DFT results

HSE gives ordered NbW0.25Mo0.75 (space group #123) (remark: doubtful: it includes the strain energy of another functional's geometry) a formation energy of -0.11 eV/atom. PET-OMAD-S (machine-learned potential) gives V6RuMo (space group #123) a formation energy of -0.20 eV/atom. HSE predicts that ScZrP (space group #129) (remark: doubtful: it includes the strain energy of another functional's geometry) has a formation energy of -1.11 eV/atom. r2SCAN+SOC gives Sc2Rh3Ge (space group #166) a formation energy of -0.92 eV/atom. GGA-PBEsol gives MgLaY (space group I4mm) a formation energy of -0.05 eV/atom. MS-B86bl gives BeSiSb2 (space group #122) a formation energy of 0.08 eV/atom. HSE predicts that TiNbMoCu (space group #216) has a formation energy of 0.03 eV/atom. SevenNet-0 (machine-learned potential) gives Cs2Li2PtO4 (space group #12) a formation energy of -1.20 eV/atom. r²SCAN predicts that Ti4TaWAl6 (space group #12) has a formation energy of -0.36 eV/atom. GGA-PBEsol predicts that HfCoP (space group #189) has a formation energy of -1.13 eV/atom. MS0 predicts that WTaMoRu (space group #99) has a formation energy of -0.13 eV/atom. GGA-PBEsol predicts that TeSeO6 (space group #34) has a formation energy of -0.61 eV/atom. SOGGA gives ScHfZn4 (space group P4/mmm) a formation energy of -0.21 eV/atom. r²SCAN gives LiBaZnF6 (space group P312) a formation energy of -2.93 eV/atom. GGA-PBEsol gives YLuCo4Ge4 (space group #65) a formation energy of -0.65 eV/atom. HSE gives VMoC2 (space group R3m) a formation energy of -0.33 eV/atom. r²SCAN predicts that Na2InSbI6 (space group #146) has a formation energy of -0.97 eV/atom. r2SCAN+D3(BJ)-ATM gives Mg4InGaBi2N8 (space group Pm) (remark: doubtful: it includes the strain energy of another functional's geometry) a formation energy of -0.29 eV/atom. r2SCAN+rVV10 gives Li3Rh6SiGe2 (space group #71) a formation energy of -0.74 eV/atom. MS-B86bl predicts that AgAuSn8 (space group C222) has a formation energy of -0.06 eV/atom. GGA-PBEsol predicts that aluminum niobate (space group #216) has a formation energy of -2.80 eV/atom. SevenNet-l3i5+D3(BJ) (machine-learned potential) gives KH2I (space group Pmmn) (remark: doubtful: it relaxed to a cell whose proportions differ from the given one's by over 8%) a formation energy of -0.83 eV/atom. MACE-MPA-0 (machine-learned potential) gives MoRu3RhAl3 (space group #38) a formation energy of -0.59 eV/atom. MACE-MPA-0 (machine-learned potential) gives Zn3CdSn8 (space group Pm-3m) a formation energy of 0.08 eV/atom.